{"formula": "N3 O1 Zr4", "sg": "No. 65", "xc": "r2SCAN, with a whole hole", "N K-edge XANES first-peak cross section (full core hole) [Mb]": 1.589, "full-core-hole first-peak position in N 1s XAS [eV]": 400.05, "first inflection point of the N K-edge with a full core hole [eV]": 397.8, "position of the most intense feature in the nitrogen K-edge spectrum calculated with a full 1s hole [eV]": 400.0}
{"formula": "F6 N1 O2 Pt1", "sg": "No. 65", "xc": "r2SCAN, with a whole hole", "N K-edge XANES first-peak cross section (full core hole) [Mb]": 7.486}